{"compound": "MgHgAl4O8", "space_group": "F-43m", "method": "MACE-MPA-0 (machine-learned potential)", "bulk modulus [GPa]": 170}
{"compound": "beta-CsI₃Sn", "method": "r2SCAN meta-GGA", "hole mass (harmonic mean over directions) [m_e]": 0.080}